c-Si, Ga(Si)–Ga(Si), total spin moment of 1 μB in the -1 charge state and 0 μB in the -2 charge state by DD-r2SCAN (remark: the pair isn't bound at some charges) → mass-weighted displacement ΔQ between the charge states (-1/-2) 1.61 amu^½ Å, largest displacement of an atom between the charge states (-1/-2) 0.10 Å
the reactant complex of the gas-phase ligand exchange Nb(CH3O)5 + AlCl3 → Nb(CH3O)4Cl + Al(CH3O)Cl2, singlet by PW6B95-D3(BJ)//ωB97X-D3(BJ) (remark: not checked against measurements) → enthalpy at 298 K relative to the separated reactants -184.7 kJ/mol
α-cristobalite SiO₂(101) surface with 4.9 single silanol groups per nm², band of the Al-O stretch of O bonded to Al and Hf (mixed with the symmetric N-C stretch of CH3 bonded to N; Hf-O stretch of O bonded to Al and Hf; one mode per cell) at the reacting site after the step Al-O-H* + Hf(NMe2)4 → Al-O-Hf(NMe2)3* + HNMe2 (earlier: AlMe3 monomer binds at O-H and loses Me as CH4, then H2O replaces the grafted group's Me with OH, releasing CH4 (twice)), 1.6 nm² supercell by r2SCAN+rVV10 (remark: such values missed their lab check in r2SCAN+rVV10; the product may have lower forms) → harmonic wavenumber 953 cm-1
zinc-blende InSb (F-43m), Li on In's site by DD-RSH-CAM (remark: a further charge may be stable; this method missed its lab check) → highest stable charge 0.00 e, lowest stable charge -2 e
GeF₃-SiH₃ + H₂O₂ reaction in water (Ge–Si bond oxidation, cluster model of SiGe), 3 extra explicit H2O, [etchant] = 1 M, multistep oxidation pathway by ωB97M-V/SMD//B3LYP-D4 (remark: this method missed its lab check; ωB97M-V's barriers for Ge and SiGe are far above those from measured etch rates) → gas-phase electronic part of the Gibbs energy barrier at 25 °C 105.6 kJ/mol, continuum solvation part of the Gibbs energy barrier at 25 °C -23.0 kJ/mol, thermal enthalpy part of the Gibbs energy barrier at 25 °C 0.7 kJ/mol, entropic (-TΔS) part of the Gibbs energy barrier at 25 °C -2.0 kJ/mol
hydroxyl-covered β-Ga₂O₃(010) slab with 5.8 terminal and 5.8 bridging OH per nm² of surface, surface Ga atom (bonded to 5 O, and to O of the adsorbate; 1.8 Å below the adsorbate-free surface's top heavy atom) beside the adsorbed product of the step O-GaEt2* + N2O → O-GaEt(OEt)* + N2 (earlier: GaEt3 binds at O-H and loses Et as C2H6), coverage 0.73 × 10¹⁴ cm⁻² by r2SCAN on r2SCAN+rVV10 geometries (remark: the product may have lower forms) → Bader charge of Ga (ground state) 1.99 e, Bader charge of Ga (with the core hole, counting its charge) 2.40 e
aqueous-phase TS2 for Sc-O bond dissociation of the Sc silicate cluster Sc(OH)₂(H₂O)-OSi(OH)₃ by HCl, 3 further explicit waters, etchant at 1 mol/L, its parts already together, a path on which the metal first binds the new group; at this point: 2 H transfers by ωB97M-V/SMD//B3LYP-D4 → Sc-O Wiberg bond order (bond to the leaving group) 0.30, intrinsic atomic orbital charge on the central Sc 1.28 e, intrinsic atomic orbital charge on the leaving O -0.90 e
aqueous-phase [Ce(C₂H₄NO₂)₂(OH)(H₂O)₃], dodecahedral, doublet, ligand bound by 2 amine N and 2 carboxyl O; ligand, in any protonation state: glycinate by ωB97M-V/SMD//B3LYP-D4 with 12 explicit outer waters → total intrinsic atomic orbital charge on the outer waters -0.20 e
MoOI₃* → MoOI₂* + I* on the Si-terminated Mo₅Si₃(110) surface by r2SCAN+rVV10//rev-vdW-DF2 (remark: this method puts whole depositions too far uphill) → reaction energy (each species adsorbed separately) -1.11 eV
V_O+NH defect near the interface of orthorhombic-phase Hf₀.₅Zr₀.₅O₂(100) on amorphous SiO₂, d = 0.3 Å from interface 1, in the o-Hf₀.₅Zr₀.₅O₂ region by DFT-r2SCAN (remark: one site in one model; not checked against measurements) → binding energy (positive if bound) relative to a free NH radical (charge +1 before and after) 4.51 eV, binding energy (positive if bound) relative to a free NH radical (charge 0 before and after) 6.36 eV, binding energy (positive if bound) relative to a free NH radical (charge -1 before and after) 5.94 eV, binding energy (positive if bound) relative to a free NH radical (Fermi level at mid-gap of orthorhombic Hf0.5Zr0.5O2) 4.73 eV, binding energy (positive if bound) relative to a free NH radical (Fermi level at the CBM of orthorhombic Hf0.5Zr0.5O2) 5.90 eV
e⁻ + Pd(NH₂)(acetylacetonate) → Pd(NH₂)⁺ + acetylacetonate + 2 e⁻ in the gas phase, acac: acetylacetonato by r2SCAN-D4//ωB97X-D3(BJ) (remark: not checked against measurements) → thermochemical threshold energy at 0 K 11.01 eV
alpha-Al2O3 (R-3c), Ta on Al's site, net spin 1 μB at charge -3 and 0 μB at charge -4, in a metastable form at charge -4 by DFT-r2SCAN (remark: one charge is never the lowest (negative U); one charge would lose its carrier to a band; this method missed its lab check) → transition level above valence band (-3/-4) 7.38 eV, transition level below conduction band (-3/-4) -0.23 eV
bare Co(0001), ordered monolayer of the carboxylic acid C7HF5O2 (R-COOH → RCOO* + ½ H2, R = pentafluorophenyl), 3.17 molecules per nm², 2 per cell by rev-vdW-DF2 (remark: this kind of calculation missed its lab check) → monolayer thickness (from the uncoated surface's top atom to the molecules', not counting H) 8.2 Å
one NH₃ molecule on free-standing monolayer h-BN with a 13-atom hole of the three rings about one B, singly H-terminated at all 9 rim atoms by rev-vdW-DF2 on r2SCAN+rVV10 geometries (remark: r2SCAN+rVV10 missed its lab check on the few such cases measured; partly strain, at r2SCAN+rVV10's lattice constant) → barrier to pass through the sheet from its physisorption well 0.048 eV
In-Ga-Zn oxide (amorphous, 1:1:4 metal atomic ratio), In atom (bonded to 5 O; 3.74 Å from the defect) at an O vacancy (charge 0; the missing O was bonded to 1 In and 3 Zn; nearest metals Zn at 1.5 Å, Zn at 1.6 Å, Zn at 1.6 Å, In at 2.4 Å and Zn at 3.6 Å) by DFT-r2SCAN (remark: such values missed their lab check, which had only other elements; a learned potential made the glass) → quadrupole coupling C_Q of ¹¹⁵In 154 MHz, field-gradient asymmetry η 0.85
wurtzite AlN with 16.7% Ga and 16.7% Gd on the cation sublattice, stress-free, single Al₃₂Ga₈Gd₈N₄₈ special quasirandom structure, collective polarization reversal through the hexagonal-BN-like intermediate by DFT-r2SCAN (remark: not checked against measurements) → switching barrier 298.8 meV per formula unit, energy of the reversed state relative to the start, with the dopants left in place 2.3 meV per formula unit
Rh(C2H4)2Cp adsorbed on Rh(211) precovered with 11.2 H per nm², 1.78 nm² surface supercell by rev-vdW-DF2 → shortest bond from adsorbate Rh to surface Rh 2.64 Å, shortest bond from adsorbate C to surface Rh 2.10 Å, longest Rh-C bond length within the adsorbate 2.30 Å, longest C-C bond length within the adsorbate 1.49 Å
nickel impurity at the (10-13)[1-210] symmetric tilt boundary in hexagonal close-packed ruthenium, 1 solute atom per 0.67 nm² by DFT-PBEsol (remark: only its sign in r2SCAN was checked against measurements) → Rice-Wang change in the work of separation per solute atom (negative if embrittling) (solute left where the cleavage finds it) -0.27 eV
a-SiC:H (42 at.% H, Si₄₀C₄₄H₆₀), reaction Si-CH3 + H2S → Si-SH + CH4 of one molecule with one Si-CH3 bond, one 1.88 Å bond taken as typical, Si (attacked, 4 C neighbours) and C (leaving, 3 H and 1 Si neighbours at 106°, 108° and 120° to the bond), once reacted by r2SCAN+rVV10 (remark: the glass is a bond-switching model) → Bader charge of the attacked Si 2.74 e, Bader charge of the molecule's S -0.63 e
zinc-blende GaAs, Tiᵢ, charge +1, spin 3/2, about Td symmetry, nucleus: Ga with 4 As at 2.45 to 2.46 Å, 6.21 Å from the atom with the most spin, mean of 12 alike by DFT-HSE06 → net spin on the atom (in its Voronoi cell) 0.001 electrons, net p spin on the atom (in its PAW sphere) 0.001 electrons
TiN (Fm-3m), ordered alloy with tungsten at a site fraction x = 1/8 on the titanium sublattice, neutral Ti7WN8 cell of symmetry Fm-3m, in tension along [100], other stresses relaxed by DFT-r2SCAN → volume change (at 13.6% tensile strain) 9.2 %, volume change (at 15% tensile strain) 10.1 %, volume change (at 17.5% tensile strain) 11.8 %
amorphous ternary oxide containing indium and gallium in a mole ratio of 1 to 5, Ga atom (bonded to 4 O; 3.22 Å from the defect) at interstitial H (charge +1; as a hydroxyl; nearest metals Ga at 2.3 Å, Ga at 2.5 Å, Ga at 2.6 Å, Ga at 3.0 Å and Ga at 3.2 Å) by LAK on r2SCAN geometries (remark: such values missed their lab check; a learned potential made the glass) → quadrupole coupling C_Q of ⁷¹Ga -19.6 MHz
hydroxylated monoclinic HfO₂(-111) surface (2.3 terminal OH/nm², 2.3 bridging OH/nm²), Ti atom (bonded to 4 F, and to 2 O of the surface) of intact adsorbed TiF4, coverage 0.76 × 10¹⁴ cm⁻² by r2SCAN on r2SCAN+rVV10 geometries → Bader charge of Ti (ground state) 2.43 e
P at the Σ7 (321) symmetric tilt boundary with a [-111] tilt axis in fcc iridium, occupying Ir lattice sites, 1.21 solutes per nm² by PBEsol + Landauer transport (remark: the same calculation in r2SCAN missed its lab check on pure metals' clean boundaries; may not be converged) → specific resistance added to the clean boundary's 0.015 fΩ m², specific resistance 0.738 fΩ m², mean electron reflection probability 59.9 %, Landauer conductance per area 0.8109 ×10¹⁵ S/m²
SiH₂I₂* on N(CH₃)₂-precovered Si-terminated t-WSi₂(112) (4.0 N(CH₃)₂ per nm²), 1.24 nm² surface supercell by rev-vdW-DF2 → net Bader charge on the adsorbate 0.01 e, work function change on adsorption 0.09 eV, highest harmonic wavenumber of the adsorbate 2200 cm-1
TiSi2 (Fddd), C54 structure, axes b < a < c, in hydrostatic tension by DFT-r2SCAN (remark: past the first instability in r2SCAN) → hydrostatic tensile stress (at 9% mean linear strain) 20.8 GPa
the transition state of the gas-phase ligand exchange Ru(CH3)Cp(CO)2 + AlCl3 → RuCpCl(CO)2 + Al(CH3)Cl2, singlet path by ωB97X-D3(BJ) → magnitude of the imaginary frequency 147 cm-1, total Hirshfeld charge on the first reactant's atoms 0.47 e
N on O's site with added H near the interface of amorphous SiO2 on amorphous InGaZnO4 (model 2), 6.4 Å into the amorphous InGaZnO4 from interface 1 by HISS (remark: one site in one model; a metastable level in HSE06; the glass itself may hold the carrier; the same calculation in HSE06 missed its lab check) → transition level above valence band of amorphous InGaZnO4 (+2/+1) 0.91 eV
the aqueous conversion of [TiO(C2H4O2)2(H2O)3]²⁺ (octahedral, singlet, ligand bound by 2 carboxyl O, protonated at carboxyl O ×2) to [Ti(C2H3O2)(C2H4O2)(OH)(H2O)3]²⁺ (pentagonal bipyramidal, singlet, ligand bound by 3 carboxyl O, protonated at carboxyl O), balanced by liquid water; ligand, in any protonation state: acetate by ωB97M-V/SMD//B3LYP-D4 with 12 explicit outer waters and a learned potential's vibrations (remark: not checked against measurements; unsure by about 10 kJ/mol) → standard Gibbs energy change at 25 °C 25.0 kJ/mol
regular Si-Si bond near the SiO₂/relaxed Si₀.₅Ge₀.₅(001) interface, at a depth of 0.7 Å in the Si₀.₅Ge₀.₅ from interface 2 by TASK (remark: one site in one model; shallow levels aren't counted) → stable charge across the gap of Si0.5Ge0.5 0.00 e
elementary step Rh(CH₂CHCH₂)(CO)₂* → Rh(CH₂CHCH)(CO)₂* + H* on the I-precovered (7.6 per nm²) Si-terminated RhSi(011) surface of MnP type, axes b < a < c, 1.58 nm² surface supercell by RPBE//rev-vdW-DF2 (remark: an adsorbed state may be short-lived; the layer rearranges into a higher form than its reference, and a lower one may exist; only an estimate, as no saddle converged; the reactant is unbound in this method, so this means little) → activation barrier from the adsorbed reactant 4.78 eV
In-Ga-Zn oxide (amorphous, 4:1:1 metal atomic ratio), In atom (bonded to 6 O at 2.07 to 2.48 Å), non-defective cell, melt-quench realization 5 by LAK on r2SCAN geometries (remark: such values missed their lab check, which had only other elements; a learned potential made the glass) → quadrupole coupling C_Q of ¹¹⁵In -158 MHz